Crystal; Space group; Method; Volume [Å³ per atom]
Ga₃N₂As; P6₃mc, #186; SevenNet-l3i5 (machine-learned potential); 14.7